First-principles data

Compound & Case & Theory & Remark & Result \\
\hline
decomposition of chemisorbed or physisorbed Al(CH₃)Cl to surface-bound Al(CH₃) and Cl on Al/Rh-terminated RhAl(110) & - & r2SCAN+rVV10//rev-vdW-DF2 & the same calculation in rev-vdW-DF2 missed its lab check & activation energy from the adsorbed reactant 0.03 eV \\
beta-silicon nitride & nitrogen on the silicon site, net spin 1 μB at charge -4 and 0 μB at charge -5 & HISS & one charge is never the lowest (negative U); the same atoms are lower as another defect; an unsure charge correction; the carrier changes its orbital on the way; such barriers missed their lab check, and real ones can be far lower & classical electron-capture energy barrier from the crossing of the configuration-coordinate curves, initial charge -4 0.00 eV; Marcus barrier for conduction-band electron capture by the -4 charge state 0.01 eV; non-radiative hole-capture barrier by Marcus theory, starting from charge state -5 2.26 eV \\
single gas-phase pair of neutral Mg and Ga atoms & lowest electronic state found, relative to the separate atoms & scalar-relativistic CCSD(T) & not checked against measurements & interaction potential at an internuclear distance of 0.2 Å 7113.8 eV; interaction potential at an internuclear distance of 0.25 Å 4520.2 eV; interaction potential at an internuclear distance of 0.3 Å 2957.0 eV; interaction potential at an internuclear distance of 0.35 Å 2005.2 eV; interaction potential at an internuclear distance of 0.4 Å 1401.3 eV; interaction potential at an internuclear distance of 0.45 Å 1006.4 eV \\
gaseous TiF2Cl2⁺ & doublet, cation of: dichlorodifluorotitanium & ωB97X-D3(BJ) & - & zero-point energy 0.205 eV; lowest harmonic vibrational frequency 114 cm-1; highest harmonic frequency 896 cm-1 \\